Calculated properties

formula, case, theory, remark, result
gas-phase reaction GeMe3(CH2Ph) → GeMe3 + CH2Ph, -, PBE0-D3(BJ), -, "bond-breaking enthalpy at 298 K 277.8 kJ/mol; entropy of reaction, ΔS_rxn (T = 298 K, P = 1 bar) 184 J/(mol K)"
the gas-phase reaction TiCl3(OPh) → TiCl3 + OPh, -, ωB97M-V//PBE0-D3(BJ), "not checked against measurements; unsure, as CCSD(T) disagrees", bond-breaking enthalpy at 298 K 294.3 kJ/mol; Gibbs energy change on reaction at 298 K and 1 bar 245 kJ/mol; Gibbs energy change on reaction at 500 K and 1 bar 209 kJ/mol; Gibbs energy change on reaction at 700 K and 1 bar 173 kJ/mol
the gas-phase reaction MgCp2(thf) → MgCp2 + THF, thf: tetrahydrofuran, r²SCAN-D4//PBE0-D3(BJ), not checked against measurements, bond-breaking enthalpy at 298 K 28.9 kJ/mol
gas-phase reaction InH2(OEt) → InH(OEt) + H, -, r²SCAN-D4//PBE0-D3(BJ), not checked against measurements, bond-breaking enthalpy at 298 K 277.4 kJ/mol
gas-phase reaction AlMeCl2 → AlMeCl + Cl, -, ωB97M(2)//PBE0-D3(BJ), not checked against measurements, bond-breaking enthalpy at 298 K 496.5 kJ/mol
gas-phase reaction Rh(allyl)3 → Rh(allyl)2 + allyl, -, ωB97M-V//PBE0-D3(BJ), "not checked against measurements; unsure, as CCSD(T) disagrees", bond-breaking enthalpy at 298 K 203.5 kJ/mol; Gibbs energy change on reaction at 298 K and 1 bar 146 kJ/mol; Gibbs energy change on reaction at 500 K and 1 bar 107 kJ/mol; Gibbs energy change on reaction at 700 K and 1 bar 69 kJ/mol
gas-phase reaction Pd(dmamp)2 → Pd(dmamp) + dmamp, dmamp: 1-dimethylamino-2-methyl-2-propoxo, ωB97M(2)//PBE0-D3(BJ), not checked against measurements; far from the other functionals, bond-breaking enthalpy at 298 K 440.6 kJ/mol
gas-phase reaction SiCl2(C2H4) → SiCl2 + C2H4, -, ωB97M(2)//PBE0-D3(BJ), not checked against measurements, bond-breaking enthalpy at 298 K 95.8 kJ/mol
the gas-phase reaction InCl2(NMe2) → InCl(NMe2) + Cl, -, ωB97M-V//PBE0-D3(BJ), not checked against measurements, bond-breaking enthalpy at 298 K 369.2 kJ/mol; Gibbs energy change on reaction at 298 K and 1 bar 320 kJ/mol; Gibbs energy change on reaction at 500 K and 1 bar 286 kJ/mol; Gibbs energy change on reaction at 700 K and 1 bar 252 kJ/mol
gas-phase reaction TeHPh → TeH + Ph, -, ωB97M-V//PBE0-D3(BJ), not checked against measurements; spin-orbit coupling is treated only roughly, bond-breaking enthalpy at 298 K 259.8 kJ/mol; Gibbs energy change on reaction at 298 K and 1 bar 217 kJ/mol; Gibbs energy change on reaction at 500 K and 1 bar 187 kJ/mol; Gibbs energy change on reaction at 700 K and 1 bar 158 kJ/mol
the gas-phase reaction La(acac)3 → La(acac)2 + acac, acac: acetylacetonato, r²SCAN-D4//PBE0-D3(BJ), not checked against measurements, bond-breaking enthalpy at 298 K 455.1 kJ/mol
gas-phase reaction Cu(nacnac)(C2Me2) → Cu(nacnac) + butyne, "C2Me2: 2-butyne, butyne: 2-butyne, nacnac: N,N'-dimethyl-2,4-pentanediiminato", ωB97M(2)//PBE0-D3(BJ), this method missed its lab check, bond-breaking enthalpy at 298 K 130.3 kJ/mol